Computed values

| Formula | Case | Method | Enthalpy relative to the R-3m phase [meV per atom] |
|---|---|---|---|
| γ′-Co₃Ta | at 5 GPa | MACE-MPA-0 (machine-learned potential) | -5.21 |